Task: estimate the r2SCAN meta-GGA result for HfTaCAs in P-3m1.
Answer: electrons per atom (filled shells, As 4p) 3.7 and band centre from the Fermi level (filled shells, As 4p) -3.95 eV

Task: estimate the r2SCAN+rVV10 shifted to the HSE06 gap result for Ba5O6H2 in No. 164.
Answer: refractive index at long wavelengths 1.83, electronic permittivity 3.34, refractive index at 589 nm 1.86, birefringence at long wavelengths 0.008, birefringence at 589 nm 0.011 and Abbe number 30

Task: estimate the r2SCAN meta-GGA result for Al2Ni6Gd3 in No. 229.
Answer: magnetisation 1.48 T and spin polarisation at Fermi level 32 %

Q: What does r2SCAN+rVV10 give for SnMnAgTe3 in No. 11?
A: The electrons per atom (filled shells, Ag 4d) is 9.9, the band centre from the Fermi level (filled shells, Ag 4d) is -4.47 eV, the electrons per atom (filled shells, Mn 3d) is 5.4, the band centre from the Fermi level (filled shells, Mn 3d) is -3.49 eV, the electrons per atom (filled shells, Sn 5s) is 1.9 and the band centre from the Fermi level (filled shells, Sn 5s) is -6.26 eV.

Q: What does r2SCAN meta-GGA give for ScMgCu10 in Pmmm?
A: The mean Bader basin volume (Sc) is 11.7 Å³, the mean Bader basin volume (Mg) is 6.7 Å³ and the mean Bader basin volume (Cu) is 14.5 Å³.

Task: estimate the r2SCAN shifted to the HSE06 gap result for Rb3Cd2ZnF9 in P-3m1.
Answer: onset of direct absorption at 1 per μm 7.23 eV, calculated onset above band gap 1.71 eV, onset of direct absorption at 10 per μm 7.56 eV, direct absorption at 589 nm 0.00 per μm and efficiency of an ideal solar cell 0.5 μm thick by direct absorption 0.0 %

Q: What does HSE06 hybrid DFT give for Fe2SrAsN in No. 63?
A: The calculated band gap is 0.00 eV.

Q: What does r2SCAN meta-GGA give for YCu4ZnGa2 in R-3m?
A: The interband ε2 (0.5 eV) is 64, the interband ε2 (0.75 eV) is 67, the interband ε2 (1 eV) is 42, the interband ε2 (1.25 eV) is 32, the interband ε2 (1.5 eV) is 23 and the interband ε2 (2 eV) is 8.7.